Simulation summary

an O vacancy in amorphous In-Ga oxide (In:Ga = 3:1), mean over 8 sites with 3 In + 1 Ga around the O site, Fermi level at the conduction band minimum, against ½O2; HSE06 (remark: a learned potential made the glass; not checked against measurements); ΔE_f (charge +2): 2.72 eV
reaction Co(tmeda)Cl2* → Co(CH3N(CH2)CH2CH2N(CH3)CH3)Cl2* + H* on Co/Si-terminated CoSi(100) precovered with 3.8 I per nm², 1.56 nm² cell, tmeda: tetramethylethylenediamine; harmonic transition-state theory on RPBE//rev-vdW-DF2 (remark: the search may have missed a lower arrangement of the layer; any barrier to entering the layer is left out; may be too fast, as any rise to the separated fragments isn't counted); log10 of the unblocked reaction probability per gas-surface encounter at 300 °C (no blocking by the layer): -27.3
reaction CO* → C* + O* on Si-terminated NbSi2(10-12) precovered with 11.7 O per nm², 1.53 nm² cell; RPBE//rev-vdW-DF2 (remark: the layer has a lower arrangement that the search missed; the surface itself rearranges; may include a further rebuilding of the surface; any barrier to entering the layer is left out); transition-state energy relative to the gas-phase reactant: -0.18 eV
all-amorphous HfO₂-on-InGaZn₄O₇ stack, O atom (bonded to 1 Ga at 1.95 Å, 1 Zn at 2.09 Å and 2 Hf at 2.24 to 2.27 Å; 2.8 Å from the defect's centre; 0.3 Å into the amorphous HfO2 from the interface) at a Zn vacancy with added H (charge +2; spin moment 1 μB; 2.5 Å into the amorphous InGaZn4O7 from the interface) in a stack; HSE06 ΔSCF (remark: atoms' shifts narrowly missed their lab check; one small model of the interface; the mean of any spin-split line; includes a wider rearrangement of the stack; atoms move off their sites; the passivant doesn't stay bonded at the defect); O 1s core-level shift (CLS) referenced to the same atom in the defect-free cell: 0.74 eV
(111) face of bare iridium, ordered monolayer of the phosphonic acid C6H7O3P (R-PO(OH)2 → RPO3H* + ½ H2, R = phenyl), 5.24 molecules per nm², 2 per cell; rev-vdW-DF2 (remark: not checked against measurements; a thicker slab probably binds a little more strongly); reaction energy per molecule relative to the uncoated surface and gas-phase molecules (negative = favorable): -1.55 eV; area-normalized reaction energy with respect to the uncoated substrate and the vapor (negative values favorable): -8.1 eV/nm²
ZrO₂:(Mg,Mo) in the polar Pca2₁ phase, on 3.12% and 3.12% of cation sites respectively, stress-free, one quasi-random Zr30MgMoO64 cell, uniform polarization reversal with oxygen crossing the cation planes, through Pbcm; r2SCAN (remark: the same calculation in r2SCAN+rVV10 missed its lab check; real films switch at far lower fields); homogeneous-switching coercive field from the path's steepest slope, forward: 14.4 MV/cm; backward intrinsic coercive field (maximum-slope estimate from the switching path): 14.4 MV/cm
magnesium aluminum oxide spinel, Ti at an interstitial site (Tiᵢ); r2SCAN; nearest-neighbor Ti-O distance (charge state +4): 1.87 Å; nearest-neighbor Ti-O distance (charge state +3): 2.02 Å; nearest-neighbor Ti-O distance (charge state +2): 2.11 Å; nearest-neighbor Ti-O distance (charge state +1): 2.08 Å; nearest-neighbor Ti-O distance (charge state 0): 1.88 Å
polar orthorhombic (Pca21) HfO2 with Pr on 18.8% of the cation sites and compensating vacancies on 4.69% of the O sites, stress-free, one quasi-random Hf26Pr6O61 cell; r²SCAN+rVV10 (remark: the polar phase is strongly distorted); effective coordination number around Pr: 6.9; average bond length of Pr: 2.394 Å; effective coordination number around Hf: 6.5; average bond length of Hf: 2.129 Å; effective coordination number around O: 3.3; average bond length of O: 2.152 Å
tetragonal germania, Mo at an interstitial site (Moᵢ); r2SCAN (remark: the spin is unsure; a lower state may be missing); Mo local moment for q = +2 (PAW sphere): 1.72 μ_B
CdTe (cadmium telluride), complex of P replacing Te and Ag replacing Cd (P_Te–Ag_Cd), charge +2, Cs symmetry, local vibrational mode: the 2nd highest of 4; HSE06 at r²SCAN's lattice (remark: the structure may be metastable in r2SCAN); harmonic wavenumber for a supercell of 64 lattice sites with single-k-point sampling: 287 1/cm
c-In2O3, Er on In's site, C2-symmetric In site, charge +2, no free-carrier scattering, 1e20 defects/cm³; r²SCAN + T-matrix and Boltzmann transport (remark: this method missed its lab check on dopants that give free carriers; the defect's scattering is probably a little low); mean phonon scattering rate at 0.5 THz due solely to defect-induced IFC changes: 0.085 ns⁻¹; mean phonon scattering rate at 1 THz due solely to defect-induced IFC changes: 1.3 ns⁻¹; mean phonon scattering rate at 1.5 THz due solely to defect-induced IFC changes: 7.0 ns⁻¹; mean phonon scattering rate at 2 THz due solely to defect-induced IFC changes: 26 ns⁻¹; mean phonon scattering rate at 3 THz due solely to defect-induced IFC changes: 73 ns⁻¹; mean phonon scattering rate at 4 THz due solely to defect-induced IFC changes: 76 ns⁻¹
isolated cobalt adatom on the (111) surface of gold subjected to 3% tensile biaxial strain; r²SCAN+rVV10; energy change on exchange with a surface atom: -0.379 eV
clean monoclinic HfO₂(001), ordered monolayer of the thiol C11H22S (R-SH → RS* + H*, R = undec-10-enyl, H* on a surface anion), 3.79 molecules per nm², 1 per cell; rev-vdW-DF2; number of gauche defects in the chains: 0 per cell; mean number of adsorbate–substrate bonds: 2 per molecule; mean d(S_mol–Hf_surf): 2.70 Å
TS2 for Ga–N bond cleavage in GaCl₂(H₂O)-NHGa(OH)₂(H₂O) (GaN cluster model) by aqueous HF₂⁻, 3 further explicit waters, etchant at 1 mol/L, a path on which the metal first binds the new group; at this point: Ga-F forms and 2 H transfers; ωB97M-V/SMD//B3LYP-D4; Wiberg bond index of the Ga–N bond to the leaving group: 0.56; IAO atomic charge at the Ga centre: 1.06 e; net atomic charge of the leaving N from IAO population analysis: -0.94 e; Ga-F Wiberg bond order (forming bond): 0.12
amorphous Si₃₀B₈O₇₂ (borosilicate glass, 4 B : 15 Si), one N2 molecule, at one cell's bottleneck, in a ring of 9 Si, 1 B and 10 O atoms, centred 1.98 Å from the nearest atom of the undisturbed glass, closest contact N to B 2.50 Å; transition-state theory on r²SCAN+rVV10 (remark: not checked against measurements; the glass is a bond-switching model; may hold only below about 10^5 Pa; uncertain by an order of magnitude or more; a real film may be far more permeable); log10 permeability coefficient (mol m⁻¹ s⁻¹ Pa⁻¹) for that cell at 25 °C, dilute gas: -26.4
carbon on the oxygen site with added hydrogen near the interface of a-SiO₂ on a-InGaZnO₄, 1.2 Å into the amorphous SiO2 from interface 1; r2SCAN (remark: one site in one model; a metastable level in HSE06; the passivant doesn't stay bonded at the defect; the defect moves or rebonds away from this site; a nearby site is lower; a lower state of another sort isn't counted; includes a wider rearrangement of the stack; an unsure charge correction; the same calculation in HSE06 missed its lab check); ε(+4/+3) − E_VBM, a-InGaZnO₄: 1.24 eV
hydrogen-terminated diamond(100) (2×1), a single H on every dimer atom, etch step (*C)2(*CH)CH + OH(g) → (*C)2(*CH)C• + H2O(g) (OH• taking H), 1.01 nm² cell; rev-vdW-DF2//r²SCAN+rVV10 (remark: not checked against measurements); adsorption energy E_ads prior to reaction, with negative values for exothermic adsorption: -0.56 eV; E_rxn, isolated reactants to isolated products: -0.78 eV; final-state energy before desorption, relative to the separated reactants: -1.12 eV; ΔE_des of the gaseous product: 0.35 eV
Ni2Al3 (P-3m1), Ta migration by the vacancy mechanism, on Al's site, paired with a vacancy of Al; optB86b-vdW on r²SCAN geometries (remark: not checked against measurements; activation energies built on it missed their lab check); E_m in the (001) plane: 0.86 eV; upper bound on the 3D migration barrier: 1.00 eV; energy of the highest solute–vacancy exchange transition state above the lowest-energy solute–vacancy pair: 0.86 eV
substitutional As on the Ga site near the As-terminated In₀.₅Ga₀.₅As(001) surface covered with Al₂O₃, 5.4 Å into the In0.5Ga0.5As from interface 2, the lower As-terminated (001) face of In0.5Ga0.5As against Al2O3, at a site bonded to 4 As; TASK (remark: one site in one model; the same calculation in HSE06 missed its lab check); ε(+1/0) − E_VBM, In₀.₅Ga₀.₅As: 0.20 eV
gaseous InF2Cl, name: chlorodifluoroindium; G0W0@ωB97X-D3(BJ)//ωB97X-D3(BJ) (remark: not checked against measurements); ionisation energy of occupied level 8, counted from the highest, degenerate levels grouped: 25.2 eV; ionisation energy of occupied level 9, counted from the highest, degenerate levels grouped: 26.8 eV; ionisation energy of occupied level 10, counted from the highest, degenerate levels grouped: 27.2 eV; ionisation energy of occupied level 11, counted from the highest, degenerate levels grouped: 35.6 eV
the gas-phase abstraction Ru(cod)(CO)3 + Cl → Ru(cyclo[CH2CH2CHCHCH2CHCHCH])(CO)3 + HCl, cod: 1,5-cyclooctadiene; transition-state theory with Eckart tunneling on PW6B95-D3(BJ)//ωB97X-D3(BJ) (remark: not checked against measurements; in ωB97M-V at 300 °C it's limited by collisions, so only an upper bound; overstated, as the saddle lies below the reactants); log10 k at 100 °C (high-pressure limit, k in cm³ molecule⁻¹ s⁻¹): -9.4; log10 k at 200 °C (high-pressure limit, k in cm³ molecule⁻¹ s⁻¹): -9.4; log10 k at 300 °C (high-pressure limit, k in cm³ molecule⁻¹ s⁻¹): -9.3; log10 k at 400 °C (high-pressure limit, k in cm³ molecule⁻¹ s⁻¹): -9.3
GeSe₂ in non-crystalline form, reaction Ge-Se + HCl → Ge-Cl + H-Se of one molecule with one Ge-Se bond, at one 2.4 Å bond picked for a low product, with the attacked Ge bonded to 4 Se, and the leaving Se to 2 Ge at an angle of 79° to the bond, in the product; r²SCAN+rVV10 (remark: a learned potential made the glass); attacked-Ge Bader charge: 1.20 e; net Bader charge on the departing Se: -0.14 e; AIM charge on the chlorine atom from the reactant molecule: -0.54 e; Bader charge on the transferred H atom: -0.05 e
NbAs (niobium arsenide) (I4₁md), free-standing 2.95 nm thick (001) film, 20 atomic layers, unlike faces with the top one Nb-terminated, 300 K, current along the less conductive in-plane <100> axis; r2SCAN (remark: not checked against measurements; magnetic here, unlike the bulk, perhaps spuriously); conductance per unit width in the ballistic limit: 6.28 G₀/nm; ballistic electrical conductance divided by cross-section area: 0.165 ×10¹⁵ S/m²; specific ballistic conductance (G/A) divided by its bulk value: 3.27; (σ/τ)/(σ/τ)_bulk at equal constant τ: 2.63; percentage of ballistic conductance carried by majority-spin electrons: 50 %
GaSb (gallium antimonide) (F-43m), P on Sb's site at the Sb core of the 90° Shockley partial, Burgers vector 1/6⟨112⟩, line along ⟨110⟩, glide plane (111), core structure: glide set, with the double-period reconstruction, one defect per 17.3 Å of line; r2SCAN; nearest-neighbour distance of P in the bulk, charge state 0: 2.43 Å; q_Löwdin(P), bulk, defect charge 0: -0.05 e; bulk defect relaxation volume (q = 0): -19.8 Å³
hydroxylated (0001) surface of α-Al₂O₃ at a bridging OH coverage of 15.3 nm⁻², band of the Si-O stretch of O bonded to two Al and Si (one mode per cell) at the reacting site after the step O-H* + Si(nPr)Cl3 → O-Si(nPr)Cl2* + HCl, 1.4 nm² cell; PBEsol (remark: not checked against measurements; the product may have lower forms); surface-normal component of the infrared intensity per cell: 120 km/mol
wurtzite GaN (P63mc), Mg on Ga's site next to a vacancy of Ga, net spin 2 μB at charge +2 and 1 μB at charge +1; HISS (remark: the same atoms are lower as another defect; such barriers missed their lab check, and real ones can be far lower); electron capture barrier from Marcus theory (initial charge state +2): 1.75 eV; classical activation energy for hole capture at charge +1, from the CC diagram: 0.02 eV; Marcus barrier for valence-band hole capture by the +1 charge state: 0.01 eV
beta-Si3N4 (P63/m), Sr on Si's site, charge -2, Sr relaxed off the site, like an interstitial beside a vacancy, no free-carrier scattering, 1e20 defects/cm³; r²SCAN + T-matrix and Boltzmann transport (remark: this method missed its lab check on dopants that give free carriers; the defect's scattering is probably a little low; this method makes the pure crystal's conductivity far too high); in-plane (⊥ c) lattice thermal conductivity at 300 K: 52.0 W/m·K; κ_ph(300 K) along c: 83.8 W/m·K
hydrolytic cleavage of the silicon–oxygen bond of the SiO₂ model compound Si(OH)₃-OSi(OH)₂F by H₃O⁺ in aqueous acid, 3 further explicit waters, etchant at 1 mol/L, associative path; r²SCAN-D4/SMD//B3LYP-D4 (remark: this method missed its lab check; probably too high, as the hydronium must stay beside the bond); Gibbs free energy of the reactant complex relative to the separated reactants at 25 °C: 25.7 kJ/mol; Gibbs free energy difference ΔG at 25 °C of transition state 1 (Si-O formation accompanied by H transfer) with respect to the sum of the isolated reactants: 62.1 kJ/mol; ΔG for forming the first intermediate, an adduct, from the separate reactants at 25 °C: 56.7 kJ/mol; G(TS2, 2 H transfers) − G(separated reactants) at 25 °C: 79.7 kJ/mol; ΔG(separated reactants → adduct Int2) at 25 °C: 82.4 kJ/mol; G(product complex) − G(separated reactants) at 25 °C: 42.4 kJ/mol
hydroxylated hexagonal La2O3(0001), with 10.0 OH per nm², band of the O-H stretch of hydrogen-bonded OH bonded to Hf and two La (one mode per cell) at the reacting site after the step O-H* + HfCl4 → O-HfCl3* + HCl, 1.2 nm² cell; r²SCAN+rVV10 (remark: not checked against measurements; one of several forms of this termination; the product may have lower forms); surface-normal component of the infrared intensity per cell: 0.0 km/mol
(111) face of silicon with one hydrogen atom bonded to each outermost atom, recoil ejection of H from the surface, kick 25° from the outward normal at a random open azimuth to the H atom, which has 1 H-Si bond to the surface and is outermost, 1.15 nm² cell at 0 K, one trajectory after a recoil of 3.886 eV; r²SCAN molecular dynamics; instantaneous E_k of H in the surface-normal direction at 2.46 fs: 1.99 eV; instantaneous E_k of H in the surface-normal direction at 5.24 fs: 0.85 eV; instantaneous E_k of H in the surface-normal direction at 10.72 fs: 0.32 eV; instantaneous E_k of H in the surface-normal direction at 18.07 fs: 0.18 eV; instantaneous E_k of H in the surface-normal direction at 27.63 fs: 0.14 eV
Ag (elemental silver) (Fm-3m), Cl at an interstitial site (Clᵢ), most stable site, Cl next to 6 Ag; r2SCAN; partial charge on chlorine from Bader analysis: -0.56 e; QTAIM atomic basin volume of Cl: 16.4 Å³
a Si dangling bond (backed by three C) with added Cl near the interface of SiO2 on the polar faces of 4H-SiC (model 2), 0.8 Å into the 4H-SiC from interface 1, the Si face, (0001), of 4H-SiC against SiO2; r2SCAN (remark: one site in one model; shallow levels aren't counted; a lower structure may be missing); stable charge state q for all Fermi levels in the 4H-SiC gap: 0.00 e